1. bis(bis(trimethylsilyl)amido)tin adsorbed on bare Cu(111), coverage 0.67 per nm², intact: vdW-DF2 (remark: the same calculation in r2SCAN+rVV10 missed its lab check) E_slab+ads − E_slab − E_ads,free -1.05 eV
2. gas-phase dissociative ionization e⁻ + GeHMe2Cl → GeMe2Cl + H⁺ + 2 e⁻: PBE0-D3(BJ)//ωB97X-D3(BJ) (remark: not checked against measurements) thermochemical threshold at 0 K 17.03 eV
3. layered hexagonal (held flat) AlN with B on 20.8% of the cation sites, stress-free, one quasi-random Al38B10N48 cell: GGA-PBEsol (remark: not checked against measurements) a-axis lattice constant 3.111 angstrom, c-axis length 4.466 angstrom
4. IrAl (space group No. 221), freestanding (110) thin film (t = 0.64 nm), thickness: 3 atomic layers, top-side adsorbate: ordered F at 7.9 atoms/nm², temperature: 300 K, transport direction: [1-10]: PBEsol on rescaled r2SCAN geometries (remark: not checked against measurements) ballistic conductance per unit width 3.79 G₀/nm, Sharvin conductance per unit area 0.463 ×10¹⁵ S/m², area-normalized ballistic conductance relative to bulk 1.44, relative conductivity σ/σ_bulk (constant-τ approximation, same τ for both) 0.886, ballistic conductance normalised by that of the bare film for the same transport direction 0.535